## Cs$_5$KH$_4$F$_2$ [C2/m]
DFT (r2SCAN) results
compression modulus: 13 GPa

## Ta$_4$Nb$_4$Mo [I4/mmm]
DFT (PBEsol) results
compression modulus: 203 GPa

## Ba2SrPd [Immm]
DFT (PBEsol) results
compression modulus: 14 GPa

## Ti$_8$Al$_2$CN$_3$O$_2$ [Cm]
MACE-MPA-0 (machine-learned potential) results
compression modulus: 150 GPa

## CdGa2HfO6 [P-3m1]
MACE-MPA-0 (machine-learned potential) results
compression modulus: 160 GPa

## Ta$_4$NbV$_3$W$_4$Mo$_4$ [Amm2]
PET-MAD-S 1.6 (machine-learned potential) results
compression modulus: 182 GPa

## CaMg$_5$Ag$_2$ [Immm]
PET-OMat-S (machine-learned potential) results
compression modulus: 37 GPa

## Ca6Mg2N [Fm-3m]
PET-OMat-S (machine-learned potential) results
compression modulus: 26 GPa

## Ti$_3$Ni$_5$ [P4/mmm]
SevenNet-l3i5 (machine-learned potential) results
compression modulus: 188 GPa

## Ag$_3$LaGa$_2$O$_6$ [C2/m]
hybrid DFT (HSE06) results
compression modulus: 124 GPa

## HfRuPdGa [I-4m2]
PET-OMAD-S (machine-learned potential) results
compression modulus: 182 GPa

## Zn$_5$CdS$_2$SeTe$_3$ [Cm]
PET-OMat-S (machine-learned potential) results
compression modulus: 49 GPa

## Zn3Ga2Sn3N8 [P-4]
DFT (PBEsol) results
compression modulus: 156 GPa

## MgZn$_2$CdO$_4$ [Pmmm]
DFT (PBEsol) results
compression modulus: 167 GPa

## Al2AsSb [I-42d]
MACE-MPA-0 (machine-learned potential) results
compression modulus: 61 GPa

## In5NAs3Sb [Cm]
PET-OMAD-S (machine-learned potential) results
compression modulus: 58 GPa

## Cs2K2Ta3BiO12 [Fmmm]
MACE-MPA-0 (machine-learned potential) results
compression modulus: 116 GPa

## Zr2V3W [R-3m]
MACE-MPA-0 (machine-learned potential) results
compression modulus: 133 GPa

## MnFeAl$_2$ [Cmcm]
DFT (PBEsol) results
compression modulus: 169 GPa

## Sc6Ir5 [Immm]
MACE-MPA-0 (machine-learned potential) results
compression modulus: 140 GPa

## V$_3$CrFe$_{10}$ [Amm2]
MACE-MPA-0 (machine-learned potential) results
compression modulus: 174 GPa

## Ag2CdSiS3Se [Cm]
DFT (PBEsol) results
compression modulus: 64 GPa

## HfSn$_2$S$_2$Se$_4$ [C2/m]
rVV10 results
compression modulus: 33 GPa

## Sc$_3$RhGa$_3$Si$_2$ [P$\bar{6}$2m]
DFT (PBEsol) results
compression modulus: 119 GPa

## Ti$_4$Mn$_3$Ir [Pmmm]
DFT (PBEsol) results
compression modulus: 207 GPa

## Ba2Mg2Au2Si3Ge [C2]
PET-MAD-S 1.6 (machine-learned potential) results
compression modulus: 62 GPa

## Hg$_2$Zn$_4$S$_2$Te$_3$Se [Cm]
Stillinger-Weber (force field) results
compression modulus: 71 GPa

## MnNi$_4$Si$_2$Ge$_4$ [I$\bar{4}$2m]
MACE-MPA-0 (machine-learned potential) results
compression modulus: 128 GPa

## RaTe (radium telluride) [Fm$\bar{3}$m]
DFT (PBEsol) results
compression modulus: 30 GPa

## IrPd [Fddd]
PET-OMat-S (machine-learned potential) results
compression modulus: 255 GPa

## Br2ICl [C2/m]
PET-MAD-S 1.6+D3(BJ) (machine-learned potential) results
compression modulus: 11 GPa

## Ti$_2$W$_5$ [R$\bar{3}$m]
hybrid DFT (HSE06) results
compression modulus: 257 GPa